First-principles data

SiH3Cl adsorbed on bare Ru(0001), coverage 0.99 per nm², reacted: split into SiCl (on Ru) and 3 × H (on Ru), 3 Si-H bonds opened by r²SCAN+rVV10 -> minimum Si-Ru distance between adsorbate Si and surface Ru 2.33 Å, minimum H-Ru distance between adsorbate H and surface Ru 1.65 Å